Simulation summary

crystal & space group & theory & result \\
\hline
Ag2ZnAl & P2/m & DFT (r2SCAN) & EFG V$_{zz}$ (Zn) -1.95 ×10²¹ V/m²; EFG asymmetry (Zn) 0.47; magnitude of the Zn quadrupole coupling constant 5.75 MHz; highest ν$_{NQR}$(Zn) 1.66 MHz; EFG V$_{zz}$ (Al) -1.05 ×10²¹ V/m²; EFG asymmetry (Al) 0.36 \\
Al2 Eu1 O8 Si2 & P$\bar{3}$, no. 147 & r2SCAN shifted to the HSE06 gap & refractive index extrapolated to infinite wavelength 1.56; electronic dielectric constant 2.44; refractive index n (λ = 589 nm) 1.58; zero-frequency electronic birefringence Δn(0) 0.005; birefringence value (Δn) at λ = 589 nm 0.005; Abbe's number 56 \\
manganese scandium sulfide MnSc$_{3}$S$_{6}$ & R3, no. 146 & DFT (r2SCAN) & Mn 3d electron count per atom (filled states) 5.2; E$_{F}$-referenced center of mass of the occupied Mn 3d partial DOS -3.36 eV; Sc 3d electron count per atom (filled states) 1.6; S 3p electron count per atom (filled states) 4.8; E$_{F}$-referenced center of mass of the occupied S 3p partial DOS -2.71 eV \\
Ag2 Ni1 O2 Se2 Sr2 & I4/mmm, no. 139 & DFT (r2SCAN) & C11 152 GPa; C12 72.1 GPa; C13 46.2 GPa; C33 86.3 GPa; C44 38.1 GPa; C66 59.6 GPa \\